Simulation summary

the gas-phase reaction Ag(hfac)(NMe3) → Ag(hfac) + NMe3, hfac: hexafluoroacetylacetonato | ωB97M(2)//PBE0-D3(BJ) (remark: not checked against measurements) | bond dissociation enthalpy at 298 K: 120.0 kJ/mol
Pca2_1 ZrO2 (111) slab in vacuum (8 cation layers), c-axis polarization, per 46 Å² cell: 1 extra F⁻ on the positive side, 1 F in place of O on the negative side | r2SCAN+rVV10 (remark: not checked against measurements) | mean bond length of F bound to 2 cations (at the polarization's positive face): 2.27 Å | mean Bader charge of F bound to 2 cations (at the polarization's positive face): -0.77 e | mean bond length of O bound to 2 cations (at the polarization's positive face): 2.01 Å | mean Bader charge of O bound to 2 cations (at the polarization's positive face): -1.25 e | mean bond length of O bound to 3 cations (at the polarization's positive face): 2.18 Å | mean Bader charge of O bound to 3 cations (at the polarization's positive face): -1.33 e
a-InGaZnO (In:Ga:Zn = 3:1:2), O atom (bonded to 3 In and 1 Zn; 2.85 Å from the defect) at interstitial H (charge -1; as H on metal; nearest metals In at 1.8 Å, Ga at 2.2 Å, Zn at 2.3 Å, In at 3.1 Å and In at 3.3 Å) | r2SCAN (remark: such values missed their lab check; a learned potential made the glass; usually not the lowest form at this charge) | quadrupole coupling C_Q of ¹⁷O: -1.53 MHz | field-gradient asymmetry η: 0.83
thermal ALD, film: WSi2, starting surface: tetragonal WSi2(112), Si-terminated, pulse sequence: WCl6, SiH2I2, doses: 10 Pa for 2 s then 100 Pa for 10 s, with 5 s purges | a mean-field microkinetic model on optB88-vdW//rev-vdW-DF2 (worse than guessing on published processes) (remark: this model missed its lab check; some by-products' volatility is assumed; saturation is unsure, as dense layers rebuild the surface; no growth of WSi2; that may be false, as this functional puts deposition too far uphill) | net Si growth per cycle (400 °C): -0.15 atoms/nm² | net W growth per cycle (400 °C): -0.075 atoms/nm²
Si(100)-(2×1), with one H on each dimer atom, reaction Si-H* + HfCp2Cl2 → Si-Cl* + HfH(C5H5)2Cl (HfCp2Cl2 = dichlorobis(cyclopentadienyl)hafnium), 1.18 nm² cell | optB88-vdW//r2SCAN+rVV10 (remark: r2SCAN+rVV10 missed its lab check on barriers) | activation barrier (from the adsorbed state): 1.31 eV | transition-state energy (relative to the separated reactants): 0.57 eV
the gas-phase dissociative electron attachment e⁻ + InMeI → InI⁻ + CH3 | r2SCAN-D4//ωB97X-D3(BJ) (remark: not checked against measurements) | thermochemical threshold energy at 0 K: -0.13 eV
a free-standing (001) film of 6 cation layers cut from tetragonal (P42/nmc) HfO2, indexed on a 3.6 × 3.6 × 5.2 Å cell, with 2 HF taken up on each face per 25 Å² cell | r2SCAN on r2SCAN+rVV10 geometries (remark: not checked against measurements) | energy of the crystal that it was cut from relative to the bulk monoclinic (P21/c) phase: 147.5 meV per cation
gas-phase reaction Si(vinyl)Cl3 → SiCl3 + vinyl | a collision-limit estimate on PBE0-D3(BJ) (remark: not checked against measurements) | log10 of an upper bound on the high-pressure rate constant in s⁻¹ (200 °C): -25.2 | log10 of an upper bound on the high-pressure rate constant in s⁻¹ (300 °C): -17.5 | log10 of an upper bound on the high-pressure rate constant in s⁻¹ (400 °C): -12.0
H-saturated Ge(100)-2×1 (two H per dimer, one on each Ge), band of the antisymmetric C-H stretch of CH3 bonded to N (the higher in wavenumber of 2 such; 3 modes per cell) at the reacting site after the step Ge-H* + Hf(NMe2)4 → Ge-Hf(NMe2)3* + HNMe2, simulation cell of 1.3 nm² | PBEsol (remark: not checked against measurements; the product may have lower forms) | infrared intensity (per cell, field normal to the surface): 2.8 km/mol
gaseous RhCl2Br, name: bromodichlororhodium | ωB97M-V without VV10//ωB97X-D3(BJ) (remark: not checked against measurements; a ground state's spin is unsure) | mean static electronic polarizability: 13.6 Å³
Ru (0001), bare, RuO4 adsorbed on a full inhibitor layer of C6H6 (bound by C6H6 → C6H6*; 2.5 per nm²), supercell area of 1.57 nm² | transition-state theory on optB88-vdW//r2SCAN+rVV10 (remark: not checked against measurements; with estimated vibrations) | Arrhenius activation energy of molecular desorption (250 °C): 1.66 eV | log10 of the rate constant of molecular desorption in s⁻¹ (150 °C): -2.6 | log10 of the rate constant of molecular desorption in s⁻¹ (250 °C): 1.2 | log10 of the rate constant of molecular desorption in s⁻¹ (350 °C): 3.8
gaseous AlH2(iBu), name: dihydrido(isobutyl)aluminium | binary-encounter-Bethe (BEB) theory on Hartree-Fock orbitals with an ωB97M-V threshold (remark: not checked against measurements) | total electron-impact ionization cross section at 10 eV: 0.0540 Å² | total electron-impact ionization cross section at 12 eV: 0.477 Å² | total electron-impact ionization cross section at 15 eV: 1.95 Å² | total electron-impact ionization cross section at 20 eV: 5.48 Å² | total electron-impact ionization cross section at 30 eV: 10.4 Å² | total electron-impact ionization cross section at 50 eV: 14.1 Å²
neutral Ti atom interacting with a neutral In atom in vacuum, lowest-energy electronic state found | scalar-relativistic r2SCAN | energy of the next electron configuration found above the lowest (0.8 Å apart): 0.67 eV | energy of the next electron configuration found above the lowest (0.9 Å apart): 0.27 eV | energy of the next electron configuration found above the lowest (1 Å apart): 0.17 eV | energy of the next electron configuration found above the lowest (1.1 Å apart): 0.19 eV | energy of the next electron configuration found above the lowest (1.2 Å apart): 0.35 eV | energy of the next electron configuration found above the lowest (1.3 Å apart): 0.40 eV
Ag at the Σ13 (510)[001] STGB in fcc Cu, 1 solute atom per 0.98 nm² | RPBE (remark: only its sign in r2SCAN was checked against measurements) | Rice-Wang change in the work of separation per solute atom (negative if embrittling) (solute left where the cleavage finds it): 0.12 eV
Σ9 (221)[1-10] symmetric tilt grain boundary in rock-salt MgO | PBEsol (remark: not checked against measurements) | work of separation: 2.55 J/m²
atomic H adsorbed on Co/Si-terminated CoSi(100) precovered with 8.5 Cl per nm², 1.17 nm² cell | optB88-vdW//rev-vdW-DF2 (remark: the same calculation in rev-vdW-DF2 missed its lab check on clean surfaces; the surface itself rearranges) | formation energy (against H2(g)): 0.04 eV | change in adsorption energy from the clean surface (positive if weaker): 0.23 eV
amorphous SiO2 film surface with an areal OH density of 4.1/nm², reaction MoF6 → MoF5* + F* at a full inhibitor layer of trimethoxy(propyl)silane (bound by Si(nPr)(OMe)3 + H* → SiC5H13O2* + CH4O; 2.8 per nm²), supercell area of 1.45 nm² | optB88-vdW//r2SCAN+rVV10 (remark: not checked against measurements; includes a rearrangement of the surface; one patch of a glass that a learned potential made; the slab has a lower form) | reaction energy (from the separated reactants to the adsorbed products): 0.10 eV
non-crystalline InGaZnO4, O atom (bonded to 1 In, 1 Ga and 2 Zn; 2.75 Å from the defect) at an O vacancy (charge +2; the missing O was bonded to 2 In and 2 Zn; nearest metals Zn at 2.0 Å, In at 2.2 Å, In at 2.5 Å, Zn at 2.6 Å and Ga at 3.1 Å) | HSE06 on r2SCAN geometries (remark: such values missed their lab check; a learned potential made the glass; includes a lasting rearrangement of the glass) | quadrupole coupling C_Q of ¹⁷O: -2.96 MHz
Zr–O bond cleavage in Zr(OH)2F-OZr(OH)3 (a cluster model of ZrO2) by HF in aqueous solution, 1 M etchant, 3 more waters treated explicitly, bond from the metal to the incoming group forms first | ωB97M-V/SMD//B3LYP-D4 (remark: this method missed its lab check; another path, with a much lower barrier, may be taken instead; the metal has fewer neighbors than in many solids, so may react far more easily than its film; the metal may hold too few waters; ωB97M-V's barriers on metals are below measured ones; forms with a further bridge, which can be much lower, were left out) | Gibbs energy barrier at 25 °C (largest rise from the reactants or any minimum reached first): 35.7 kJ/mol | log10 of the Eyring rate per bond in s⁻¹ (25 °C, 1 mol/L of etchant): 6.5
gas-phase ion-pair formation e⁻ + Si(OH)(OEt)2 → Si(OH)(OEt)⁺ + OEt⁻ + e⁻ | ωB97M-V//ωB97X-D3(BJ) (remark: not checked against measurements) | thermochemical threshold energy at 0 K: 9.74 eV
a-InGaZnO (In:Ga:Zn = 1:1:2), Zn atom (bonded to 5 O; to 4 O without the defect; 1.87 Å from the defect) at an O vacancy (charge +2; the missing O was bonded to 2 Ga and 1 Zn; nearest metals Zn at 1.9 Å, Ga at 2.2 Å, Zn at 2.5 Å, Zn at 2.6 Å and Ga at 2.9 Å) | HSE06 on r2SCAN geometries (remark: such values missed their lab check; a learned potential made the glass; includes a lasting rearrangement of the glass) | quadrupole coupling C_Q of ⁶⁷Zn: 16.8 MHz
RP-phase Ca3Sn2O7, stress-free, space group Cmc21 | PBEsol (remark: not checked against measurements) | lowest zone-center optical phonon (24-atom cell, no LO-TO splitting): 91 cm-1 | highest zone-center optical phonon (24-atom cell, no LO-TO splitting): 678 cm-1
initially clean (10-10) facet of wurtzite-phase ZnO with HF adsorbed to an areal density of 4.5 × 10¹⁴ cm⁻², cell area 1.34 nm² | r2SCAN+rVV10 (remark: a rebuilt layer, which a real surface needn't reach; from a provisional projection) | mean H-O ICOHP (added H bonded to 1 O): -9.01 eV | mean H-O bond order ICOBI (added H bonded to 1 O): 0.71
adsorbate-free α-Al2O3(0001), ordered monolayer of the carboxylic acid C12H24O3 (R-COOH → RCOO* + H*, R = 11-hydroxyundecyl, H* on a surface anion), surface density 3.41 molecules per nm², 2 in each cell | BEEF-vdW on rev-vdW-DF2 geometries (remark: not checked against measurements) | reaction energy per molecule (from the uncoated surface and the gas, negative if favourable): -2.97 eV
Cu(dmap)2 adsorbed on Al-terminated θ-CuAl2(001) precovered with 15.9 Al per nm², 1.83 nm² cell, dmap: 1-dimethylamino-2-propoxide | rev-vdW-DF2 (remark: this method missed its lab check on clean surfaces; an adsorbed state may be short-lived) | adsorption energy (negative if bound): -4.32 eV | change in adsorption energy from the clean surface (positive if weaker): 0.27 eV
a single Cu adatom at a close-packed step of fcc Co(100) | transition-state theory on RPBE (remark: the same calculation in r2SCAN+rVV10 missed its lab check on barriers) | rate per path of descending the step by a hop (25 °C): 180 s⁻¹ | rate per path of descending the step by a hop (100 °C): 20000 s⁻¹ | rate per path of descending the step by a hop (250 °C): 4.4e+06 s⁻¹ | rate per path of descending the step by a hop (400 °C): 8.6e+07 s⁻¹
gas-phase reaction GaEt3(NMe3) → GaEt3 + NMe3 | ωB97M-V//PBE0-D3(BJ) (remark: this method missed its lab check) | bond dissociation enthalpy at 298 K: 84.8 kJ/mol | Gibbs energy of reaction at 298 K and 1 bar: 34 kJ/mol | Gibbs energy of reaction at 500 K and 1 bar: -1 kJ/mol | Gibbs energy of reaction at 700 K and 1 bar: -34 kJ/mol
gas-phase reaction Si(CH3)3(N(C(CH3)(NCH(CH3)2))(CH(CH3)2)) → Si(CH3)3(N(C(CH3)(NH))(CH(CH3)2)) + CH3CHCH2 | transition-state theory on ωB97M(2)//PBE0-D3(BJ) with Lindemann falloff (remark: the same calculation in ωB97M-V missed its lab check on main-group rates) | log10 of the rate constant in s⁻¹ (300 °C, in 100 Pa of N2): -12.3
NaCl-type zirconium monophosphide | RPBE + Boltzmann transport (remark: the same calculation in r2SCAN missed its lab check; the mean free path is too short for Boltzmann transport to be reliable) | electron mean free path at 295 K, as ρλ over the phonon-limited resistivity: 3.29 nm | current-weighted electron mean free path at 295 K: 3.48 nm
loss of PH3 from LaCl3(PH3) to give LaCl3 in the gas phase | B2GP-PLYP-D3(BJ)//ωB97X-D3(BJ) (remark: not checked against measurements) | bond dissociation energy at 0 K: 0.81 eV
gaseous TaO2Cl, name: chlorodioxotantalum | ωB97M-V//ωB97X-D3(BJ) | Ta 5d share of the extra electron's orbital in the relaxed anion: 50 % | Ta 6s share of the extra electron's orbital in the relaxed anion: 38 % | O 2p share of the extra electron's orbital in the relaxed anion: 4 % | share of the extra electron's orbital in the relaxed anion that lies outside the free atoms' occupied shells: 7 % | root-mean-square radius of the extra electron's orbital in the relaxed anion: 1.6 Å
ZrO2:Be (3.12 cat%) in the monoclinic P21/c phase with compensating V_O on 1.56% of sites, in-plane lattice fixed to the polar phase's (111) plane at 0% biaxial strain, most stable orientation of this phase, one Zr31BeO63 special quasirandom structure | r2SCAN+rVV10 (remark: not checked against measurements; the monoclinic phase is strongly distorted) | calculated band gap (counting any defect levels): 4.27 eV